Calculations on the band of the bend of SiH bonded to three Si (2 modes per cell) at the reacting site before the step Si-H* + Si(nPr)(OMe)3 → Si-Si(nPr)(OMe)2* + MeOH on H-terminated Si(100)-(2×1) (one H per dimer atom) (slab model with a cell area of 1.2 nm²) with r²SCAN+rVV10 (remark: not checked against measurements) yield an IR intensity per cell with the field normal to the surface of 0.2 km/mol.
Calculations on an N atom (bonded to 2 C and Ta; one of 2 alike) of intact adsorbed Ta(NMe2)5 on clean W(110) (adsorbed at an areal density of 0.88/nm²) with r²SCAN+rVV10 (remark: partly dissociated, with a bond stretched by over 18%; at best metastable, as a reacted form is lower) yield a N-C bond distance of 1.45 Å, a N-Ta bond distance of 2.05 Å and a vertical position with respect to the top non-H surface atom prior to adsorption of 4.5 Å.
With ωB97M-V/C-PCM//B3LYP-D4 with no outer waters and a literature proton hydration energy, we obtain for the aqueous [Co(C2O4)(H2O)4]⁺/[Co(C2O4)(H2O)4] redox couple (ligand, in any protonation state: oxalate) (remark: the same calculation in ωB97M-V/SMD missed its lab check) a standard potential E° vs. SHE of 2.15 V.
With rev-vdW-DF2//r²SCAN+rVV10, we obtain for the removal of one surface atom as GeF2(g) on (2×1) Ge(100) with H on every dimer atom, one each, after 6.3 nm⁻² of the H is displaced by F (in-plane supercell area: 1.28 nm2) (remark: not checked against measurements; an upper bound) a minimum removal energy over the sites sampled, any ligands coming from the surface of 1.84 eV.
With r²SCAN molecular dynamics, we obtain for the recoil ejection of AlH from the surface of initially bare Al(111), then modified (added H: 14.5 per nm²) (kick along the outward normal to the group AlH as a whole, which has 3 Al-H bonds to the surface and whose Al lies 1.58 Å below the highest atom, 0.83 nm² cell at 0 K, one trajectory after a recoil of 4.146 eV, the departing fragment being the kicked atoms with any ligands that hung on them, less any that have broken away) an upward displacement of the departing fragment at t = 116.72 fs of 3.52 Å and an upward displacement of the departing fragment at t = 141.55 fs of 4.00 Å.
With r²SCAN on r²SCAN+rVV10 geometries, we obtain for the reaction Si-H + HCl → Si-Cl + H2 of one molecule with one Si-H bond in amorphous Si46N32C26H28 (SiCN:H, [H] = 21 at.%) (minimum from a search over such bonds) (remark: the same calculation in r2SCAN+rVV10 missed its lab check on reaction energies; the glass is a bond-switching model; this glass's gap and easiest reactions may be those of defects) an E_products − E_reactants (free molecule and empty glass as reactants, byproduct removed to the gas phase) of -1.00 eV.
With ωB97M-V//r²SCAN+rVV10, we obtain for the reaction Hf(NMe2)* + F* + HNMe2(g) → Hf(NMe2)2* + HF(g) at a top Hf atom (originally bonded to 6 F) on amorphous HfOF2 (in-plane supercell area: 1.39 nm2) (remark: not checked against measurements; one site of one small amorphous model) a reaction energy ΔE for taking up the ligand of 0.50 eV.
With r²SCAN+rVV10, we obtain for the band of the Si-O stretch of O bonded to Hf and Si (mixed with the symmetric Hf-O stretch of O bonded to Hf and Si; the highest in wavenumber of 3 such; one mode per cell) at the reacting site after the step O-H* + (O)2HfCl2* → (O)3HfCl* + HCl (earlier: HfCl4 binds at O-H and loses Cl as HCl, then the grafted group loses Cl as HCl to another O-H) on amorphous SiO2 surface with 4.1 OH groups per nm² (slab model with a cell area of 1.5 nm²) (remark: not checked against measurements; one small patch, and a learned potential made the glass; the product may have lower forms) an IR intensity per cell with the field normal to the surface of 380 km/mol.
With r²SCAN-D4/SMD//B3LYP-D4 with no outer waters, we obtain for the aqueous conversion of [Ru(SO4)(OH)(H2O)4]⁻ (octahedral, singlet, ligand bound by 1 sulfuryl O) to [Ru(SO4)(OH)(H2O)3]⁻ (octahedral, singlet, ligand bound by 2 sulfuryl O) (balanced by liquid water; ligand, in any protonation state: sulfate) (remark: not checked against measurements) a ΔG⦵ at 25 °C of 14.2 kJ mol⁻¹.
Calculations on an In atom (bonded to 6 O at 2.10 to 2.29 Å) (the higher in coupling of 2 such) in amorphous In2O3 (melt-quench model no. 7, without defects) with LAK on r²SCAN geometries (remark: such values missed their lab check, which had only other elements; a learned potential made the glass) yield a nuclear quadrupole interaction constant C_Q(¹¹⁵In) of 257 MHz.
With collision-limit rate theory on ωB97M-V//ωB97X-D3(BJ), we obtain for the gas-phase protolysis Sc(OH)Cl2 + H2O → Sc(OH)2Cl + HCl (remark: this method missed its lab check on rates; no saddle was found, and the real rate may be far lower; the pair may be trapped as a complex) a log10 k_∞ at 100 °C (upper limit, k_∞ in cm³ molecule⁻¹ s⁻¹) of -14.0, a log10 k_∞ at 200 °C (upper limit, k_∞ in cm³ molecule⁻¹ s⁻¹) of -12.9, a log10 k_∞ at 300 °C (upper limit, k_∞ in cm³ molecule⁻¹ s⁻¹) of -12.2 and a log10 k_∞ at 400 °C (upper limit, k_∞ in cm³ molecule⁻¹ s⁻¹) of -11.7.
Calculations on InMe3 adsorbed on GaAs(100)-(2×2), ending in As dimers with one H each (adsorbed without dissociation, 0.78/nm²) with r²SCAN+rVV10 (remark: at best metastable, as a reacted form is lower in r2SCAN+rVV10) yield a shortest In_ads–As_surf bond distance of 2.88 Å and a largest-magnitude change in In-C bond length on adsorption (signed) of 0.029 Å.
With rev-vdW-DF2, we obtain for atomic H adsorbed on Al-terminated θ-CuAl2(001) precovered with 1.1 iPr-amd per nm² (1.83 nm² cell, iPr-amd: N,N'-diisopropylacetamidinate) a smallest bond length between H of the adsorbate and Al of the surface of 1.62 Å.
Calculations on the reaction O-AlCl2* + H2O → O-AlCl(OH)* + HCl (co-reactant's ligand exchange; following O-H* + AlCl3 → O-AlCl2* + HCl; the grafted Al is bonded to one O and one OH of the surface) on amorphous HfO2 surface with 6.7 OH groups per square nanometer (computational cell spanning 1.19 nm^2) with r²SCAN+rVV10 (remark: not checked against measurements; one patch of a glass that a learned potential made) yield an E(pre-reaction complex) − E(surface) − E(gas-phase reactant) of -1.01 eV, a reaction energy after byproduct desorption, relative to the separated reactants of 0.40 eV, a ΔE from infinitely separated reactants to infinitely separated products for the best of the sites tested of 0.33 eV, a ΔE (separated reactants → adsorbed products, before desorption) of -0.05 eV and a ΔE for desorption of the volatile product of 0.45 eV.
Calculations on one Au adatom on the Mo(110) surface biaxially compressed by 1.5% with RPBE (remark: the same calculation in r2SCAN+rVV10 missed its lab check on metal adatoms) yield an E_ads (vs. isolated atom, negative = bound) of -3.140 eV.
Calculations on the ligand transfer O* + COCl2 → O-COCl* + Cl*, which hands Cl to a top Al atom (originally bonded to 3 O) on uncovered amorphous Al2O3 surface (in-plane supercell area: 1.11 nm2) with rev-vdW-DF2//r²SCAN+rVV10 (remark: not checked against measurements; a higher saddle may lie on the way; one patch of a glass that a learned potential made; the ligand ends on another atom; the saddle covers only a later part of the step) yield an activation barrier relative to the adsorbed state of 0.52 eV and a TS energy relative to separated reactants of -0.78 eV.